DFT results

formula	symmetry	system	method	remark	result
4H-carborundum	P63mc	Si–Cl complex (Si_C–Cl_C), 4H polytype, charge +3, on the C site with 4 Si at 1.89 Å	r2SCAN meta-GGA	such values missed their lab check; the frozen core may make Si's shifts 10 to 20% too large	Si 2p XPS binding energy shift from the pristine host (initial-state approximation, one atom 3.5 Å away from the defect center) 0.43 eV; initial-state Si 2p core-level binding-energy shift relative to the perfect crystal (single atom 3.6 Å from the defect center, lower value of the 2 inequivalent sites at that distance) 1.34 eV; Si 2p BE(defective) − BE(pristine), initial state only, single atom, higher-valued of 2 kinds of site at 3.6 Å from the defect centre 1.96 eV
alpha-quartz silicon dioxide	P3221	Li–C complex (Li_i–C_O), charge -1	r2SCAN meta-GGA	such values missed their lab check	Si 2p XPS binding energy shift from the pristine host (initial-state approximation, one atom 5.1 Å away from the defect center) -0.06 eV; O 1s XPS binding energy shift from the pristine host (initial-state approximation, one atom 5.2 Å away from the defect center) -1.24 eV